Calculated properties

1. amorphous HfO2 with 6.7 OH per nm², reaction O-H* + Hf(NMe2)4 → O-Hf(NMe2)3* + HNMe2 (Hf(NMe2)4 = tetrakis(dimethylamido)hafnium) at a full inhibitor layer of 3-hexyne (bound by hexyne + H* → C6H11*; 2.5 per nm²), less one molecule per cell,, 1.19 nm² cell, gas at 10 Pa: transition-state theory on optB88-vdW//r²SCAN+rVV10 (remark: not checked against measurements; one patch of a glass that a learned potential made; with estimated vibrations) log10(r_net / s⁻¹) per site at 150 °C, competing reactions neglected 3.9, log10(r_net / s⁻¹) per site at 250 °C, competing reactions neglected 2.2, log10(r_net / s⁻¹) per site at 350 °C, competing reactions neglected 0.7
2. a-SiO2 (4.1 OH/nm²), reaction [C2H3O2]* + Ru(acac)3 → acac* + [C2H3O2]Ru(acac)2 (Ru(acac)3 = tris(acetylacetonato)ruthenium) at a full inhibitor layer of acetic acid (bound by AcOH + OH* → C2H3O2* + H2O; 3.4 per nm²), less one molecule per cell,, 1.45 nm² cell, gas at 10 Pa: transition-state theory on optB88-vdW//r²SCAN+rVV10 (remark: not checked against measurements; crowded by its periodic images; one patch of a glass that a learned potential made; the slab has a lower form; with estimated vibrations) log10(r_net / s⁻¹) per site at 150 °C, competing reactions neglected -16.6, log10(r_net / s⁻¹) per site at 250 °C, competing reactions neglected -12.3, log10(r_net / s⁻¹) per site at 350 °C, competing reactions neglected -11.0
3. bare Ru(0001), reaction HfCp(NMe2)3 → Hf(C5H5)(NMe2)2* + NMe2* (HfCp(NMe2)3 = (cyclopentadienyl)tris(dimethylamido)hafnium) at a full inhibitor layer of butanoic acid (bound by nPrCOOH → C4H7O2* + ½ H2; 6.3 per nm²), less one molecule per cell,, 1.57 nm² cell, gas at 10 Pa: transition-state theory on optB88-vdW//r²SCAN+rVV10 (remark: not checked against measurements; from a constrained structure, not a true saddle; the final products' energy is unknown; with estimated vibrations) log10(r_net / s⁻¹) per site at 150 °C, competing reactions neglected -67.3, log10(r_net / s⁻¹) per site at 250 °C, competing reactions neglected -55.8, log10(r_net / s⁻¹) per site at 350 °C, competing reactions neglected -47.9
4. bare Mo(110) slab, reaction Ru(EtCp)2 → Ru(EtCp)* + EtCp* (Ru(EtCp)2 = bis(ethylcyclopentadienyl)ruthenium) at a full inhibitor layer of butanethiol (bound by BuSH → C4H9S* + ½ H2; 5.9 per nm²), less one molecule per cell,, 1.54 nm² cell, gas at 10 Pa: transition-state theory on optB88-vdW//r²SCAN+rVV10 (remark: not checked against measurements; a product has no bond to the surface, and might desorb; from a constrained structure, not a true saddle; the inhibitors move aside, over an unknown barrier; the top may be a constrained point on the way into the layer; with estimated vibrations) log10(r_net / s⁻¹) per site at 150 °C, competing reactions neglected -30.5, log10(r_net / s⁻¹) per site at 250 °C, competing reactions neglected -25.0, log10(r_net / s⁻¹) per site at 350 °C, competing reactions neglected -21.2
5. bare W(110), reaction Ru(EtCp)2 → Ru(EtCp)* + EtCp* (Ru(EtCp)2 = bis(ethylcyclopentadienyl)ruthenium) at a full inhibitor layer of pyridine (bound by pyridine → C5H4N* + ½ H2; 4.7 per nm²), 1.48 nm² cell, gas at 10 Pa: transition-state theory on r²SCAN+rVV10 (remark: not checked against measurements; from a constrained structure, not a true saddle; the final products' energy is unknown; the inhibitors move aside, over an unknown barrier; with estimated vibrations) log10(r_net / s⁻¹) per site at 150 °C, competing reactions neglected -92.2, log10(r_net / s⁻¹) per site at 250 °C, competing reactions neglected -74.9, log10(r_net / s⁻¹) per site at 350 °C, competing reactions neglected -63.2
6. amorphous Al2O3 with 7.2 OH per nm², reaction Mo(cht)(CO)3 → Mo(cht)(CO)2* + CO (Mo(cht)(CO)3 = tricarbonyl(cycloheptatriene)molybdenum) at a full inhibitor layer of acetylacetone (enol) (bound by Hacac + OH* → C5H7O2* + H2O; 3.6 per nm²), 1.11 nm² cell, gas at 10 Pa: transition-state theory on rev-vdW-DF2//r²SCAN+rVV10 (remark: not checked against measurements; a surface atom is drawn up, over an unknown barrier; an unconfirmed saddle; one patch of a glass that a learned potential made; the slab has a lower form; with estimated vibrations) log10(r_net / s⁻¹) per site at 150 °C, competing reactions neglected -28.5, log10(r_net / s⁻¹) per site at 250 °C, competing reactions neglected -23.5, log10(r_net / s⁻¹) per site at 350 °C, competing reactions neglected -20.0
7. bare Cu(111) slab, reaction [C5H4N]* + HfI4 → I* + [C5H4N]HfI3* at a full inhibitor layer of pyridine (bound by pyridine → C5H4N* + ½ H2; 4.7 per nm²), 1.48 nm² cell, gas at 10 Pa: transition-state theory on optB88-vdW//r²SCAN+rVV10 (remark: not checked against measurements; a higher saddle may lie on the way; a surface atom is drawn up, over an unknown barrier; from a constrained structure, not a true saddle; the product can fall back, so it assumes a further step that takes 1 s; with estimated vibrations) log10(r_net / s⁻¹) per site at 150 °C, competing reactions neglected -27.2, log10(r_net / s⁻¹) per site at 250 °C, competing reactions neglected -22.3, log10(r_net / s⁻¹) per site at 350 °C, competing reactions neglected -19.8
8. Cu2O(100) with 5.6 bridging OH per nm² (a model of copper's native oxide), reaction [C5H7O2]* + MoCl5 → Cl* + [C5H7O2]MoCl4* at a full inhibitor layer of acetylacetone (enol) (bound by Hacac + OH* → C5H7O2* + H2O; 2.8 per nm²), less one molecule per cell,, 1.43 nm² cell, gas at 10 Pa: transition-state theory on optB88-vdW//r²SCAN+rVV10 (remark: not checked against measurements; its electronic state is in doubt; other bonds change too; the product can fall back, so it assumes a further step that takes 1 s; with estimated vibrations) log10(r_net / s⁻¹) per site at 250 °C, competing reactions neglected -9.4, log10(r_net / s⁻¹) per site at 400 °C, competing reactions neglected -7.3, log10(r_net / s⁻¹) per site at 550 °C, competing reactions neglected -6.1
9. a-Si3N4 with an areal density of 4.3 per nm² for NH2 and 4.3 per nm² for NH, reaction N-[C4H8O]* + RuCp2 → N-Ru(C5H5)* + [C4H8O]C5H5* (RuCp2 = bis(cyclopentadienyl)ruthenium) at a full inhibitor layer of butanal (bound by butanal → C4H8O*; 0.9 per nm²), 1.16 nm² cell, gas at 10 Pa: transition-state theory on optB88-vdW//r²SCAN+rVV10 (remark: not checked against measurements; a higher saddle may lie on the way; from a constrained structure, not a true saddle; its edge-sharing tetrahedra may be unusually reactive; one patch of a glass that a learned potential made; the product can fall back, so it assumes a further step that takes 1 s; the slab has a lower form; with estimated vibrations) log10(r_net / s⁻¹) per site at 150 °C, competing reactions neglected -32.2, log10(r_net / s⁻¹) per site at 250 °C, competing reactions neglected -27.0, log10(r_net / s⁻¹) per site at 350 °C, competing reactions neglected -24.8
10. a-TiO2 (4.1 OH/nm²), reaction O-H* + MoO2Br2 → O-MoO2Br* + HBr, 1.46 nm² cell, gas at 10 Pa: transition-state theory on optB88-vdW//r²SCAN+rVV10 (remark: r2SCAN+rVV10 missed its lab check on sticking probabilities; a higher saddle may lie on the way; a lower path may exist; one patch of a glass that a learned potential made) log10(r_net / s⁻¹) per site at 150 °C, competing reactions neglected 4.2, log10(r_net / s⁻¹) per site at 250 °C, competing reactions neglected 4.1, log10(r_net / s⁻¹) per site at 350 °C, competing reactions neglected 4.0, log10(r_net / s⁻¹) per site at 450 °C, competing reactions neglected 3.8
11. hydroxylated (-111) surface of monoclinic ZrO2, with 4.5 bridging OH groups per nm², reaction O-H* + Hf(NMe2)4 → O-Hf(NMe2)3* + HNMe2 (Hf(NMe2)4 = tetrakis(dimethylamido)hafnium) at a full inhibitor layer of aniline (bound by aniline + OH* → C6H6N* + H2O; 2.3 per nm²), less one molecule per cell,, 1.33 nm² cell, gas at 10 Pa: transition-state theory on ωB97M-V//r²SCAN+rVV10 (remark: not checked against measurements; other bonds change too; with estimated vibrations) log10(r_net / s⁻¹) per site at 150 °C, competing reactions neglected 4.1, log10(r_net / s⁻¹) per site at 250 °C, competing reactions neglected 4.1, log10(r_net / s⁻¹) per site at 350 °C, competing reactions neglected 4.0
12. clean (100)-oriented TiN surface, reaction [C2H6N]* + Ru(PhEt)(Et-chd) → [C2H6N]Ru(PhEt)* + Et-chd (Ru(PhEt)(Et-chd) = (1-ethyl-1,4-cyclohexadiene)(ethylbenzene)ruthenium) at a full inhibitor layer of bis(dimethylamino)dimethylsilane (bound by SiMe2(NMe2)2 → SiC4H12N* + C2H6N*; 1.1 per nm²), less one molecule per cell,, 1.78 nm² cell, gas at 10 Pa: transition-state theory on rev-vdW-DF2//r²SCAN+rVV10 (remark: not checked against measurements; from a constrained structure, not a true saddle; its electronic state is in doubt; with estimated vibrations) log10(r_net / s⁻¹) per site at 150 °C, competing reactions neglected -33.9, log10(r_net / s⁻¹) per site at 250 °C, competing reactions neglected -27.7, log10(r_net / s⁻¹) per site at 350 °C, competing reactions neglected -23.4